First-principles data

Compound & Space group & Case & Theory & Smallest-magnitude principal value of the ¹⁴N hyperfine tensor [MHz] & Principal component of A(¹⁴N) with the second-largest magnitude [MHz] & ¹⁴N HFC tensor principal value of greatest magnitude [MHz] & Part of the ¹⁴N hyperfine constant a$_{iso}$ due to core-electron spin polarization [MHz] \\
\hline
wurtzite AlN & P63mc & Mg on Al's site next to O on N's site, charge +1, spin 1/2, about Cs symmetry, nucleus: N with 3 Al at 1.91 Å and 1 Mg at 2.21 Å, with the most spin & HSE & -14.0 & -14.0 & 74.6 & -29.4 \\
wurtzite gallium nitride & - & Li–Si defect pair ($\mathrm{Li_{Ga}}$–$\mathrm{Si_{Ga}}$), charge 0, spin 1/2, about Cs symmetry, nucleus: N with 4 Ga at 1.95 Å, 3.0 Å from the atom with the most spin & HSE & 1.40 & 1.44 & 8.94 & -2.40 \\
cubic boron nitride & - & Si–vacancy defect pair ($\mathrm{Si_{B}}$–$\mathrm{Va_{N}}$), charge -1, spin 1/2, about C1 symmetry, nucleus: N with 3 B at 1.54 to 1.56 Å and 1 Si at 1.89 Å, 4.03 Å from the atom with the most spin & HSE & 13.3 & 13.3 & 20.0 & -1.89 \\